DFT results

The (11$\bar{2}$0) surface plane of rhombohedral CoPdNi$_{2}$ intermetallic (R3m, No. 160) (t$_{film}$ = 6.4 Å) was studied in HSE06 (remark: doubtful: the cells may be in different spin or electronic states, so their differences needn't come from the stated change), where its net magnetic moment μ equals 1.03 μB/atom.
Zr substituting for Ti in Hf5TiN6 (P-6m2) (1 in 4) was studied in r2SCAN, where its N(E) within ~0.4 eV of E$_{F}$ equals 0.239 states/eV per atom.